Sn3In3Ir4 (#10) was studied in DFT (LDA), where its DOS within ~0.2 eV of E_F equals 0.394 states/eV per atom.
Within LAK, Ni3CoFe4 (#99) (under biaxial strain of +3% in the (100) plane) is found to have a DOS within ~0.2 eV of E_F of 0.687 states/eV per atom, a spin polarization around the Fermi energy of -66.16 % and a max. atomic spin moment m_s of 2.941 Bohr magnetons.
Within DFT (LDA), CoCrGe (#189) is found to have a DOS within ~0.2 eV of E_F of 1.070 states/eV per atom, a spin polarization around the Fermi energy of 28.01 % and a max. atomic spin moment m_s of 1.736 Bohr magnetons.
Within DFT-PBEsol, Ir7Pd2 (P-62m) (on the lattice of Ni7Pd2) is found to have a DOS within ~0.2 eV of E_F of 0.942 states/eV per atom, a Hill-averaged shear modulus G_H of 236.9 GPa, a Young's modulus (Voigt–Reuss–Hill average) of 649.8 GPa, an elastic constant C11 of 1253 GPa, an elastic constant C12 of 758.9 GPa and an elastic constant C13 of 545.8 GPa.
PbCo2Mn (#225) (under uniaxial strain of -0.75% in the [001] direction) was studied in DFT-r2SCAN, where its DOS within ~0.2 eV of E_F equals 0.649 states/eV per atom, its average v_F equals 3.946 10⁵ m/s, its spin polarization around the Fermi energy equals -25.12 %, its max. atomic spin moment m_s equals 3.587 Bohr magnetons, its strain energy equals 0.262 meV per atom and its σ (uniaxial, tension positive) equals -0.890 GPa.
Within PBEsol+D3, ordered In0.5Al0.5P0.5As0.5 (#109) is found to have a DOS within ~0.2 eV of E_F of 0.375 states/eV per atom.
Ag5ScAs (#123) was studied in DFT (LDA), where its DOS within ~0.2 eV of E_F equals 0.557 states/eV per atom.
Within DFT-r2SCAN, MoPt2 (Immm) (-1% biaxial strain in the (010) plane) is found to have a DOS within ~0.2 eV of E_F of 0.587 states/eV per atom, an average v_F of 5.642 10⁵ m/s, a strain energy of 4.081 meV per atom and a half-trace of the in-plane stress tensor (compression negative) of -4.525 GPa.